DFT results

Crystal & Symmetry & System & Functional & Energy per atom referenced to the Cmc21 atomic arrangement [meV atom⁻¹] \\
\hline
BaCaHgP2 & P1 & P1 order with 57% unlike pairs & r2SCAN & 52.15 \\